Simulation summary

## lone Co adatom on an Cu-doped Co(0001) surface (1/4 of top-layer sites substituted)
r2SCAN+rVV10 results
remark: this method missed its lab check on metal adatoms; the added element's arrangement is assumed
adsorption energy referenced to the isolated gas-phase atom (negative if bound): -3.906 eV

## Sb adatom on Ag(111)
r2SCAN+rVV10 results
remark: not checked against measurements
adsorption energy referenced to the isolated gas-phase atom (negative if bound): -2.693 eV